Simulation summary

Crystal; Symmetry; Theory; Remark; Top optical phonon [cm-1]
SrCa2Mg2Ga2; R-3m, No. 166; PET-OMat-S (machine-learned potential); without LO-TO splitting; 236